According to ωB97X-D3(BJ), gaseous W(CO)3(NH3) (name: amminetricarbonyltungsten) has a Hirshfeld charge on the W atom of 0.23 e, a least positive Hirshfeld charge on one carbonyl ligand of -0.19 e, a most positive Hirshfeld charge on one carbonyl ligand of -0.17 e and a Hirshfeld charge on the ammine ligand of 0.33 e. According to ωB97X-D3(BJ), gaseous WF5(NEtMe)⁻ (doublet, anion of: (ethylmethylamido)pentafluorotungsten) has a Hirshfeld charge on the W atom of 0.66 e, a least positive Hirshfeld charge on one F atom of -0.34 e, a most positive Hirshfeld charge on one F atom of -0.27 e, a Hirshfeld charge on the ethylmethylamido ligand of -0.24 e, a Hirshfeld spin population on the W atom of 0.79 and a lowest Hirshfeld spin population on one F atom of 0.04. At the ωB97X-D3(BJ) level, gaseous WOCl4(OMe2) (name: tetrachloro(dimethyl ether)oxotungsten) shows a Hirshfeld charge on the W atom of 0.65 e, a Hirshfeld charge on the lone O on the central W of -0.23 e, a Hirshfeld charge on each Cl atom of -0.14 e and a Hirshfeld charge on the dimethyl ether ligand of 0.15 e. According to ωB97X-D3(BJ), gaseous W(CO)4(PH3) (name: tetracarbonyl(phosphine)tungsten) has a Hirshfeld charge on the W atom of 0.08 e, a least positive Hirshfeld charge on one carbonyl ligand of -0.14 e, a most positive Hirshfeld charge on one carbonyl ligand of -0.04 e and a Hirshfeld charge on the phosphine ligand of 0.20 e. At the ωB97X-D3(BJ) level, gaseous WBr (name: tungsten monobromide) shows a Hirshfeld charge on the W atom of 0.21 e, a Hirshfeld charge on the Br atom of -0.21 e, a Hirshfeld spin population on the W atom of 4.83 and a Hirshfeld spin population on the Br atom of 0.17. At the ωB97X-D3(BJ) level, gaseous WHF4⁻ (triplet, anion of: tetrafluorohydridotungsten) shows a Hirshfeld charge on the W atom of 0.42 e, a Hirshfeld charge on the H atom of -0.12 e, a Hirshfeld charge on each F atom of -0.33 e, a Hirshfeld spin population on the W atom of 1.67, a Hirshfeld spin population on the H atom of 0.04 and a Hirshfeld spin population on each F atom of 0.07. According to ωB97X-D3(BJ), gaseous W(CO)5(PH3)⁺ (doublet, cation of: pentacarbonyl(phosphine)tungsten) has a Hirshfeld charge on the W atom of 0.10 e, a least positive Hirshfeld charge on one carbonyl ligand of 0.10 e, a most positive Hirshfeld charge on one carbonyl ligand of 0.13 e, a Hirshfeld charge on the phosphine ligand of 0.36 e, a Hirshfeld spin population on the W atom of 0.64 and a lowest Hirshfeld spin population on one carbonyl ligand of 0.05. At the ωB97X-D3(BJ) level, gaseous W(OH)4⁺ (doublet, cation of: tetrahydroxotungsten) shows a Hirshfeld charge on the W atom of 1.00 e, a Hirshfeld charge on each hydroxo ligand of 0.00 e, a Hirshfeld spin population on the W atom of 0.78 and a Hirshfeld spin population on each hydroxo ligand of 0.06. At the ωB97X-D3(BJ) level, gaseous W(PH3) (name: (phosphine)tungsten) (remark: a ground state's spin is unsure; the neutral has a lower form) shows a Hirshfeld charge on the W atom of -0.22 e, a Hirshfeld charge on the phosphine ligand of 0.22 e, a Hirshfeld spin population on the W atom of 3.69 and a Hirshfeld spin population on the phosphine ligand of 0.31. At the ωB97X-D3(BJ) level, gaseous WO(OH) (name: hydroxooxotungsten) shows a Hirshfeld charge on the W atom of 0.53 e, a Hirshfeld charge on the lone O on the central W of -0.38 e, a Hirshfeld charge on the hydroxo ligand of -0.16 e, a Hirshfeld spin population on the W atom of 2.95, a Hirshfeld spin population on the lone O on the central W of 0.00 and a Hirshfeld spin population on the hydroxo ligand of 0.05. According to ωB97X-D3(BJ), gaseous W(NtBu)2 (name: bis(tert-butylimido)tungsten) has a Hirshfeld charge on the W atom of 0.35 e and a Hirshfeld charge on each tert-butylimido ligand of -0.17 e. According to ωB97X-D3(BJ), gaseous WF6(NHMe2)⁺ (doublet, in loosely held pieces, cation of: (dimethylamine)hexafluorotungsten) has a Hirshfeld charge on the W atom of 1.02 e, a least positive Hirshfeld charge on one F atom of -0.19 e, a most positive Hirshfeld charge on one F atom of -0.13 e, a Hirshfeld spin population on the W atom of 0.00 and a Hirshfeld spin population on each F atom of 0.00. At the ωB97X-D3(BJ) level, gaseous WF3(NH2) (name: amidotrifluorotungsten) shows a Hirshfeld charge on the W atom of 0.58 e, a least positive Hirshfeld charge on one F atom of -0.21 e, a most positive Hirshfeld charge on one F atom of -0.18 e and a Hirshfeld charge on the amido ligand of -0.01 e. At the ωB97X-D3(BJ) level, gaseous WF⁻ (quintet, anion of: tungsten monofluoride) shows a Hirshfeld charge on the W atom of -0.65 e, a Hirshfeld charge on the F atom of -0.35 e, a Hirshfeld spin population on the W atom of 3.91 and a Hirshfeld spin population on the F atom of 0.09. According to ωB97X-D3(BJ), gaseous W(OMe)2⁻ (quartet, anion of: dimethoxotungsten) (remark: the ion is at best metastable) has a Hirshfeld charge on the W atom of -0.19 e, a Hirshfeld charge on each methoxo ligand of -0.41 e, a Hirshfeld spin population on the W atom of 2.84 and a Hirshfeld spin population on each methoxo ligand of 0.08. According to ωB97X-D3(BJ), gaseous W(PF3)3⁺ (doublet, cation of: tris(trifluorophosphine)tungsten) has a Hirshfeld charge on the W atom of 0.42 e, a least positive Hirshfeld charge on one trifluorophosphine ligand of 0.16 e, a most positive Hirshfeld charge on one trifluorophosphine ligand of 0.22 e, a Hirshfeld spin population on the W atom of 0.75, a lowest Hirshfeld spin population on one trifluorophosphine ligand of 0.07 and a highest Hirshfeld spin population on one trifluorophosphine ligand of 0.10.